DFT results

tetragonal Ga$_{3}$Al$_{2}$N$_{2}$Sb$_{3}$ [I$\bar{4}$m2, no. 119] by r2SCAN+SOC → density of states within about 0.2 eV of the Fermi level 0.272 states/eV per atom
L21 TiNi$_{2}$Sn by rMS-RPBEl → density of states within about 0.2 eV of the Fermi level 0.624 states/eV per atom, mean Fermi velocity 3.398 10⁵ m/s
tetragonal WPd$_{3}$ [I4/mmm, no. 139] by GGA-PBEsol → density of states within about 0.2 eV of the Fermi level 0.653 states/eV per atom, mean Fermi velocity 3.901 10⁵ m/s, Drude plasma energy (mean over directions) 4.638 eV, Drude plasma energy (in the basal plane) 5.292 eV, Drude plasma energy (along c) 2.920 eV, resistivity times mean free path, ρλ (mean over directions) 10.18 10⁻¹⁶ Ω m²
L12 Ag$_{3}$In, [001]–[110] shear strain: +1.12% by HISS → density of states within about 0.2 eV of the Fermi level 0.233 states/eV per atom, mean Fermi velocity 14.91 10⁵ m/s, energy relative to the unstrained cell 0.390 meV/atom, shear stress 0.622 GPa
CuSnSb [P3m1] by HSEsol → density of states within about 0.2 eV of the Fermi level 0.325 states/eV per atom, mean Fermi velocity 10.70 10⁵ m/s
In2PdNi [P4/mmm], +6.75% shear strain between [001] and [100] by r²SCAN → density of states within about 0.2 eV of the Fermi level 0.379 states/eV per atom, mean Fermi velocity 8.294 10⁵ m/s, energy relative to the unstrained cell 14.49 meV/atom, shear stress 4.322 GPa
rock-salt indium(II) telluride by r2SCAN+SOC → density of states within about 0.2 eV of the Fermi level 0.490 states/eV per atom, mean Fermi velocity 9.211 10⁵ m/s
Ti3Mn [Immm] by BEEF-vdW → density of states within about 0.2 eV of the Fermi level 0.959 states/eV per atom, mean Fermi velocity 2.634 10⁵ m/s
tetragonal Lu$_{2}$SbTe [P4/mmm, no. 123] by r²SCAN → density of states within about 0.2 eV of the Fermi level 0.349 states/eV per atom, mean Fermi velocity 7.682 10⁵ m/s, shear modulus (Hill average) 40.14 GPa, Young's modulus (Hill average) 100.8 GPa, elastic constant C11 117.0 GPa, elastic constant C12 70.11 GPa
cubic HfRuRhGa [F$\bar{4}$3m, no. 216], +3% (001) biaxial strain by LDA (VWN) → density of states within about 0.2 eV of the Fermi level 0.147 states/eV per atom
orthorhombic Hf$_{3}$ZrCN$_{3}$ [Pmmm, no. 47] by MS0 → density of states within about 0.2 eV of the Fermi level 0.286 states/eV per atom
orthorhombic PtSi$_{2}$ [Pnnm, no. 58] by DFT-LDA → density of states within about 0.2 eV of the Fermi level 0.328 states/eV per atom
rhombohedral Ga$_{4}$PAsSb$_{2}$ [R3m, no. 160] by r2SCAN+rVV10 → density of states within about 0.2 eV of the Fermi level 0.020 states/eV per atom
orthorhombic Sr$_{2}$MnO$_{3}$ [Immm, no. 71], uniaxial [010] strain of -1% by GGA-PBEsol → density of states within about 0.2 eV of the Fermi level 0.184 states/eV per atom, spin polarisation near the Fermi level -24.73 %, largest spin moment on one atom 2.696 μB, energy relative to the unstrained cell 0.967 meV/atom, uniaxial stress, positive in tension -2.199 GPa
GeSi6C [R3m], +2.4% uniaxial strain along [1-100], other dimensions held by AM05 → density of states within about 0.2 eV of the Fermi level 0.048 states/eV per atom
tetragonal SrTiPt$_{2}$Ga [I$\bar{4}$m2, no. 119], biaxially strained by -1.5% in the (001) plane, cell otherwise fixed by HISS → density of states within about 0.2 eV of the Fermi level 0.675 states/eV per atom, energy relative to the unstrained cell 6.801 meV/atom, mean in-plane stress, positive in tension -3.644 GPa
cubic La$_{2}$NiZn [Fm$\bar{3}$m, no. 225] by GGA-PBEsol → density of states within about 0.2 eV of the Fermi level 0.928 states/eV per atom, mean Fermi velocity 3.822 10⁵ m/s, shear modulus (Hill average) 15.53 GPa, Young's modulus (Hill average) 42.96 GPa, elastic constant C11 84.64 GPa, elastic constant C12 49.71 GPa
hexagonal Ba$_{2}$Zn$_{2}$SiPb [P$\bar{6}$m2, no. 187], [1$\bar{1}$00]–[11$\bar{2}$0] shear strain: +0.75% by GGA-PBEsol → density of states within about 0.2 eV of the Fermi level 0.367 states/eV per atom, energy relative to the unstrained cell 0.159 meV/atom, shear stress 0.222 GPa
rhombohedral Cr$_{3}$N$_{2}$ [R$\bar{3}$m, no. 166] by r2SCAN+rVV10 → density of states within about 0.2 eV of the Fermi level 0.691 states/eV per atom
Pd3Se2 [R32] by DFT-LDA → density of states within about 0.2 eV of the Fermi level 0.378 states/eV per atom
hexagonal ZrN (zirconium(III) nitride) [P$\bar{6}$2m, no. 189], biaxially strained by +2.4% in the (0001) plane, cell otherwise fixed by DFT-LDA → density of states within about 0.2 eV of the Fermi level 0.707 states/eV per atom
Z-phase TaCrN [P4/nmm, no. 129], biaxially strained by +1.5% in the (001) plane, cell otherwise fixed by AM05 → density of states within about 0.2 eV of the Fermi level 0.382 states/eV per atom, energy relative to the unstrained cell 12.71 meV/atom, mean in-plane stress, positive in tension 12.17 GPa
monoclinic Ti$_{3}$WAl$_{4}$ [C2, no. 5] by HSE → density of states within about 0.2 eV of the Fermi level 0.553 states/eV per atom
monoclinic ordered MoSe$_{0.5}$Te$_{1.5}$ [Pm, no. 6] by HSE06+D3(BJ) → density of states within about 0.2 eV of the Fermi level 0.174 states/eV per atom, shear modulus (Hill average) 33.19 GPa, Young's modulus (Hill average) 82.96 GPa, Poisson's ratio (Hill average) 0.250
cubic Pd$_{7}$Ni [Fm$\bar{3}$m, no. 225] by HSE → density of states within about 0.2 eV of the Fermi level 0.717 states/eV per atom, spin polarisation near the Fermi level -78.95 %, largest spin moment on one atom 1.355 μB
LuOs2Al2B [P4/mmm] by DFT-LDA → density of states within about 0.2 eV of the Fermi level 0.353 states/eV per atom
HfIn2Ga [I-4m2] by r²SCAN → density of states within about 0.2 eV of the Fermi level 0.303 states/eV per atom, mean Fermi velocity 7.483 10⁵ m/s
HfZrMoIr [F-43m] by optB88-vdW → density of states within about 0.2 eV of the Fermi level 0.841 states/eV per atom, mean Fermi velocity 3.947 10⁵ m/s
trigonal ZrPd$_{2}$P$_{2}$ [P$\bar{3}$m1, no. 164] by LAK → density of states within about 0.2 eV of the Fermi level 0.658 states/eV per atom
hexagonal MoTaAlC [P6$_{3}$mc, no. 186] by HISS+SOC → density of states within about 0.2 eV of the Fermi level 0.314 states/eV per atom
vanadium aluminium carbide MAX phase, uniaxial [11$\bar{2}$0] strain of -3% by r2SCAN+D3(BJ)-ATM → density of states within about 0.2 eV of the Fermi level 0.509 states/eV per atom, energy relative to the unstrained cell 11.16 meV/atom, uniaxial stress, positive in tension -10.22 GPa
monoclinic Nb$_{2}$TaMo [C2/m, no. 12], using the Nb$_{2}$WMo cell parameters by r²SCAN → density of states within about 0.2 eV of the Fermi level 1.098 states/eV per atom, mean Fermi velocity 5.538 10⁵ m/s, Drude plasma energy (mean over directions) 8.412 eV, resistivity times mean free path, ρλ (mean over directions) 4.904 10⁻¹⁶ Ω m²